Hf5ZrO6 (P-6) / SCAN+rVV10 / density of states within about 0.4 eV of the Fermi level: 0.041 states/eV per atom / energy of mixing from ZrO and HfO in the P-62m structure: -1.797 meV/atom
tetragonal HfPd6Al (P4/mmm) / BEEF-vdW / density of states within about 0.4 eV of the Fermi level: 0.429 states/eV per atom
rhombohedral MgScSe2 (R3m), P(Se) (site 1 of 2), 1 in 14 / DFT (PBEsol) / density of states within about 0.4 eV of the Fermi level: 0.501 states/eV per atom
monoclinic Ti10PdPt (C2/m) / r²SCAN-L / density of states within about 0.4 eV of the Fermi level: 1.368 states/eV per atom